First-principles data

| compound | space group | case | functional | nearest O–Al separation [angstrom] |
|---|---|---|---|---|
| RuAl | Pm-3m | pair of substitutional copper (replacing ruthenium) and interstitial oxygen atoms, CsCl-type, 108 sites, 4.71 Å separation, no host atom shared as a neighbour, O surrounded by 2 Al and 3 Ru | DFT-r2SCAN | 1.81 |